We ran DFT-PBEsol on ZrGeO4 in Cmmm, #65 and found that its mean electron effective mass is 0.37 electron masses.
We ran DFT (LDA) on Ge3Si3N8 in Imm2 and found that its mean electron effective mass is 0.37 electron masses.
We ran DFT-r2SCAN on ilmenite-type CdSnO3 and found that its mean electron effective mass is 0.20 electron masses.
When InGaAl2O6 in R3 is calculated with PBE+D3, the mean electron effective mass is 0.30 electron masses.
We ran DFT-r2SCAN on ZnCdAl4O8 in F-43m and found that its mean electron effective mass is 0.35 electron masses.
We ran r²SCAN+D3(BJ) on a freestanding sheet of ordered GaTe0.5Se0.5 in P6_3mc, #186 (layer count 2) (remark: doubtful) and found that its mean electron effective mass is 0.16 electron masses.
When Sn2GeZnO4 in Pm, #6 is calculated with vdW-DF-cx, the mean electron effective mass is 0.59 electron masses.
We ran DFT-r2SCAN on NaGaF4 in Cmcm, #63 and found that its mean electron effective mass is 0.55 electron masses.
We ran PBEsol+U on ordered Mg0.5Zn0.5Al2Se4 in F-43m, #216 and found that its mean electron effective mass is 0.42 electron masses.
We ran WC on Li9BiSb2 in Immm (remark: doubtful) and found that its mean electron effective mass is 0.36 electron masses.
When AlRhTa2O8 in Imm2, #44 is calculated with mBJ (remark: doubtful), the mean electron effective mass is 0.78 electron masses.
We ran DFT-PBEsol on ScBiAl2O6 in P4_2/mcm, #132 (remark: doubtful) and found that its mean electron effective mass is 1.33 electron masses.
When ordered Sc0.8Ga0.2N in C2/m, #12 is calculated with DFT-PBE, the mean electron effective mass is 0.30 electron masses.
We ran DFT-r2SCAN on Mg4AsBr3Cl2 in P-62m, #189 and found that its mean electron effective mass is 0.29 electron masses.
We ran DFT (LDA) on a freestanding sheet of ordered GeS0.5Se0.5 in P2_1/m, #11 (layer count 2) (remark: doubtful) and found that its mean electron effective mass is 0.16 electron masses.
We ran DFT-r2SCAN on ordered Cd0.5Mg0.125Zn0.375Se0.375Te0.625 in Pm, #6 and found that its mean electron effective mass is 0.12 electron masses.
When BeAlGaO4 in P2_1/m, #11 is calculated with DFT-PBEsol, the mean electron effective mass is 0.40 electron masses.
When a freestanding sheet of PbHgTe2 in R3m, #160 (layer count 2) is calculated with SCAN, the mean electron effective mass is 0.04 electron masses.
When a freestanding sheet of WSSe in P-3m1, #164 (layer count 2) is calculated with PBE+D3(BJ), the mean electron effective mass is 0.56 electron masses.
When a sheet of WMoS3Se in Cm (2 layers) is calculated with rev-vdW-DF2 (remark: doubtful), the mean electron effective mass is 0.80 electron masses.
When a freestanding sheet of CdCl2 in P-4m2, #115 (layer count 5) is calculated with r²SCAN+D3(BJ), the mean electron effective mass is 0.40 electron masses.
When rhombohedral WS2 is calculated with DFT (LDA), the mean electron effective mass is 0.49 electron masses.
When KMg3ZnAsO3 in Amm2 is calculated with WC, the mean electron effective mass is 0.13 electron masses.
We ran DFT-PBE on Mg3ZnSi4N8 in P1 and found that its mean electron effective mass is 0.35 electron masses.